Task: estimate the r2SCAN+rVV10 result for ordered CdSn0.5Si0.5P2 [I-4].
Answer: theoretical Kane parameter E_p for the transition across the lowest direct bandgap 3.86 eV and theoretical absorption onset relative to the band gap 0.11 eV

Task: estimate the r2SCAN meta-GGA result for SrGeTeS [Pmn21].
Answer: theoretical Kane parameter E_p for the transition across the lowest direct bandgap 3.66 eV

Q: What does r2SCAN meta-GGA give for CaThNb2O8 [C2]?
A: The theoretical Kane parameter E_p for the transition across the lowest direct bandgap is 0.25 eV.

Task: estimate the r2SCAN meta-GGA result for Na3Hg6Sn4F23 [Cm].
Answer: theoretical Kane parameter E_p for the transition across the lowest direct bandgap 1.56 eV

Task: estimate the r2SCAN meta-GGA result for chalcopyrite MgGeAs2.
Answer: theoretical Kane parameter E_p for the transition across the lowest direct bandgap 4.31 eV and theoretical absorption onset relative to the band gap 0.23 eV

Task: estimate the r2SCAN meta-GGA result for RbTe [P-62m].
Answer: theoretical Kane parameter E_p for the transition across the lowest direct bandgap 0.05 eV

Q: What does r2SCAN meta-GGA give for Li2Cd3SiAs4 [C2]?
A: The theoretical Kane parameter E_p for the transition across the lowest direct bandgap is 7.46 eV and the theoretical absorption onset relative to the band gap is 0.15 eV.

Task: estimate the r2SCAN+rVV10 result for cristobalite-like GeSe2 [I-42d].
Answer: theoretical Kane parameter E_p for the transition across the lowest direct bandgap 2.70 eV and theoretical absorption onset relative to the band gap 0.54 eV

Task: estimate the r2SCAN+rVV10 result for AsTeI [P-3m1].
Answer: theoretical Kane parameter E_p for the transition across the lowest direct bandgap 0.52 eV

Task: estimate the r2SCAN+rVV10 result for Ca2CuZn2P3 [P6_3/mmc].
Answer: theoretical Kane parameter E_p for the transition across the lowest direct bandgap 0.00 eV

Task: estimate the r2SCAN meta-GGA result for LiRaF3 [Pm-3m] (gap: HSE06, wavelength: 193, thickness: 500).
Answer: theoretical Kane parameter E_p for the transition across the lowest direct bandgap 0.03 eV

Task: estimate the r2SCAN+rVV10 result for Cd3Zn2(PO4)2 [P2_1/c].
Answer: theoretical Kane parameter E_p for the transition across the lowest direct bandgap 0.22 eV

Task: estimate the r2SCAN+D4 result for Cu2UO2Cl4 [I4/m].
Answer: theoretical Kane parameter E_p for the transition across the lowest direct bandgap 0.15 eV

Task: estimate the r2SCAN meta-GGA result for rutile SnO2 [P42/mnm] (gap: HSE06, wavelength: 589, thickness: 500).
Answer: theoretical Kane parameter E_p for the transition across the lowest direct bandgap 0.00 eV

Task: estimate the r2SCAN meta-GGA result for CsF3 [R-3m].
Answer: theoretical Kane parameter E_p for the transition across the lowest direct bandgap 0.00 eV

Task: estimate the r2SCAN+rVV10 result for Na2PdC2 [P-3m1].
Answer: theoretical Kane parameter E_p for the transition across the lowest direct bandgap 0.00 eV